Calculated properties

MACE-MPA-0+D3(BJ) (machine-learned potential) run on Y₂ScGaN₄ [C2/m], Vac_Y⁰ center, 32-atom cell, from the pure elements finished: formation energy E_f = 6.27 eV
HSE06+D3 run on CaSn₂O₃ [Pnma] finished: average volume per atom = 18.2 Å³/atom
DFT-PBEsol run on CuZn₃InS₅ [P1], Ag_Zn center (site 6 of 6), 1 in 12 finished: theoretical largest energy gap near the Fermi level = 0.916 eV, theoretical gap between the highest occupied and lowest unoccupied levels = 0.000 eV
DFT-r2SCAN run on CsLiHgTe2 [I-4m2], Au substituting for Hg, 1 in 5 finished: energy of substitution = 0.93 eV
DFT-r2SCAN run on NiSn₃ (0001) [P6₃/m], 4.0 Å film finished: surface energy = 0.55 J/m^2
DFT-r2SCAN run on SrPd₂In (101̄0) [P6₃/mmc], 7.9 Å film finished: E_vac − EF = 3.21 eV
WC run on Rh₂CoAl, (112̄0)-cut slab, about 8 Å thick, with Pt for the outermost Al finished: magnetization M = 0.45 μB/atom
HSE12 run on G-phase Ti₆Ni₇Al₁₆, Vac_Ni⁰ center (site 1 of 2), 29-atom cell finished: density of states within about 0.4 eV of the Fermi energy = 0.302 states/eV per atom
DFT-PBEsol run on Sc₈RuPtPd₄Zn₂ [C2/m] finished: density of states within about 0.4 eV of the Fermi energy = 0.655 states/eV per atom, shear modulus (VRH average) = 45.00 GPa, VRH-averaged elastic modulus E = 119.8 GPa, highest phonon frequency at q = 0 for the cell used in the calculation = 271.9 cm-1, energy of mixing ΔE_mix (reference states: Sc₄RuPd₂Zn and Sc₄PtPd₂Zn, both in space group R3̄m) = -3.567 meV/atom, VRH Poisson's ratio = 0.331
DFT-PBEsol run on KGeF₃ [P2₁/m] finished: average volume per atom = 18.2 Å³/atom
BEEF-vdW run on TiMnS₄ [P2/m] finished: magnetization M = 0.49 μB/atom
DFT (LDA) run on CaNi₂Cu₄ [I4/mmm] finished: density of states within about 0.2 eV of the Fermi energy = 0.556 states/eV per atom
DFT-HSE06 run on ZnAl2Se4 [I-42m], (101) surface, 14.6 Å film finished: E_vac − E_VBM = 6.68 eV
optB88-vdW run on LiH₃Se₂O₆ [P1], Seᵢ⁰ center, 72-atom cell, from the pure elements (remark: doubtful: it includes the strain energy of another functional's geometry) finished: formation energy E_f = 1.99 eV
SCAN+rVV10 run on CrIr4, (110) film, about 8 Å thick ({210} on the underlying cubic axes) finished: density of states within about 0.2 eV of the Fermi energy = 1.121 states/eV per atom, degree of spin polarisation around EF = 14.72 %, largest single-site spin moment (m_max) = 2.326 μ_B
DFT-HSE06 run on V₉Cu (0 1 0) [Cmmm], 4.0 Å film finished: theoretical band gap Eg = 0.00 eV
DFT-PBEsol run on SnSi₄CGe₄ [I4̄m2] finished: density of states within about 0.4 eV of the Fermi energy = 0.183 states/eV per atom
DFT-r2SCAN run on MgCu₂SiSe₃Te [Cm] finished: CBM effective mass = 0.16 m_e
PBEsol+SOC run on Li₃PrSb₂ [P3̄m1] finished: density of states within about 0.4 eV of the Fermi energy = 1.060 states/eV per atom, largest single-site spin moment (m_max) = 1.952 μ_B, maximum absolute site-resolved orbital moment m_orb = 2.160 μ_B
MACE-MPA-0 (machine-learned potential) run on chalcopyrite copper aluminium diselenide, Ru_Al center, 1 in 10 finished: energy of substitution = 3.24 eV
DFT-r2SCAN run on WMoGe₂ [P6̄m2] finished: formation energy per atom = 0.11 eV atom⁻¹
PET-OMat-S (machine-learned potential) run on orthorhombic beryllium silicon nitride [Pna2₁], Ag_Si center, 1 in 8 finished: energy of substitution = 9.91 eV
r²SCAN+rVV10 run on Pb₃CdSeTe₃ (0 1 0) [Amm2], 22.0 Å film finished: E_vac − E_VBM = 4.77 eV
PET-MAD-S 1.6 (machine-learned potential) run on CaLaPdCu [Amm2], Y substituting for La, 1 in 6 finished: energy of substitution = -0.05 eV
r²SCAN+SOC run on dicopper tin trisulfide (0 1 0) [Imm2], 11.4 Å film finished: surface energy = 0.36 J/m^2
DFT-PBEsol run on Hf₂TiGe₂ [P4/mbm] finished: elastic constant C33 = 223.6 GPa, elastic constant C44 = 120.7 GPa, highest phonon frequency at q = 0 for the cell used in the calculation = 273.7 cm-1, VRH Poisson's ratio = 0.233, vL (polycrystal) = 5.103 km s⁻¹, shear sound speed (polycrystalline) = 3.009 km s⁻¹
BEEF-vdW run on Fe₅AlSi₄ (1 0 1) [P4/mmm], 10.8 Å film finished: magnetization M = 0.24 μB/atom
r²SCAN+rVV10 run on Ba6MoWO12 [R-3] (remark: doubtful: it includes the strain energy of another functional's geometry) finished: energy of mixing ΔE_mix (reference states: Ba₃MoO₆ and Ba₃WO₆, both in space group R3̄) = 0.643 meV/atom
DFT-PBEsol run on InAlPSb [Pmc21], Ge substituting for Sb, 1 in 8 (remark: doubtful) finished: energy of substitution = 0.39 eV
DFT-PBEsol run on Mn₃WO₆ [R3̄] (remark: not the ground state; doubtful: two programs disagree under PBEsol) finished: median photon energy of the optical transitions = 2.080 eV
DFT-HSE06 run on Sr₂Au₄AgGa₃ [C222], Zn_Ga center (4-fold site), 1 in 9 finished: density of states within about 0.4 eV of the Fermi energy = 0.354 states/eV per atom
DFT-PBEsol run on Ca₂AgZn₃Sn₄ [C222], Ge_Sn center (site 3 of 3), 1 in 12 finished: density of states within about 0.4 eV of the Fermi energy = 0.249 states/eV per atom